{"compound": "IrAl16Ga8In7O48 (1 0 1)", "space_group": "P1, No. 1", "method": "r²SCAN", "surface energy γ [J/m^2]": 0.63}
{"compound": "MoHf11N16", "space_group": "P-4, No. 81", "method": "r²SCANh", "heat of formation [eV per atom]": -1.62}
{"compound": "ReIr", "space_group": "P-6m2", "system": "(0001) surface", "method": "r²SCAN", "surface energy γ [J/m^2]": 2.98}
{"compound": "Ga18GdB5N24", "space_group": "P1, No. 1", "method": "r²SCAN", "shear modulus μ [GPa]": 108, "Young's modulus (Y) [GPa]": 274}
{"compound": "RbSbS3", "space_group": "Pca21, No. 29", "system": "neutral Sb vacancy, μ_Sb at the Sb-rich limit", "method": "r²SCAN+rVV10", "energy of formation [eV]": 1.62}
{"compound": "In8Mg", "space_group": "I4/mmm, No. 139", "method": "LDA", "volume [Å³ per atom]": 23.9}
{"compound": "Ba2SnB6O6S6", "space_group": "R-3", "method": "r²SCAN", "shear modulus μ [GPa]": 5, "Young's modulus (Y) [GPa]": 14}
{"compound": "RuNb3 (1 1 1)", "space_group": "Fm-3m, No. 225", "method": "r²SCAN", "surface energy γ [J/m^2]": 2.91}
{"compound": "SnSr2O4", "space_group": "Pbam, No. 55", "method": "HSE06", "volume [Å³ per atom]": 14.7}
{"compound": "AcRaS2", "space_group": "R-3m, No. 166", "method": "r²SCAN", "bulk elastic modulus [GPa]": 57}
{"compound": "ZnGeP2", "space_group": "P-4m2", "method": "r²SCAN+rVV10", "theoretical density [g/cm^3]": 4.21, "atomization energy per atom [eV per atom]": 3.47, "measured": "ZnGeP2 (chalcopyrite, I-42d): density 4.17 g/cm³"}
{"compound": "SnAl3RbAs4", "space_group": "P3m1, No. 156", "method": "r²SCAN+rVV10", "bulk elastic modulus [GPa]": 50}
{"compound": "Ga4Co3Sc9", "space_group": "Pm-3m, No. 221", "method": "r²SCAN", "net spin moment [μB/atom]": 0.09}
{"compound": "delafossite AgAlO2", "space_group": "R-3m", "method": "r²SCAN", "shear modulus μ [GPa]": 64, "Young's modulus (Y) [GPa]": 171}
{"compound": "Rb3LaIrO6", "space_group": "R-3c", "method": "PBEsol, with faces that a learned potential relaxed and DFT didn't", "formation energy of a 5 nm nanoparticle from MLIP-relaxed slabs (no DFT relaxation) [eV per atom]": -1.641}
{"compound": "Cu2LiB3S6", "space_group": "I-42d, No. 122", "method": "r²SCAN+rVV10", "net spin moment [μB/atom]": 0.00}